| crystal | symmetry | case | functional | remark | γ_surf [J m-2] |
|---|---|---|---|---|---|
| B1 zinc(II) oxide (110) | - | 12.1 Å thick | PET-OMAD-S (machine-learned potential) | - | 1.6 |
| TiW2CN2 | P-6m2 | (11-20) surface, 4.3 Å film | PET-MAD-S 1.6 (machine-learned potential) | - | 3.5 |
| TiAu4 | I4/m | (110) surface, 4.5 Å film | WC | doubtful: it includes the strain energy of another functional's geometry | 1.3 |
| ordered Mg0.2Cd0.8Se (11-20) | R3m | 8.7 Å thick | PBE | - | 0.3 |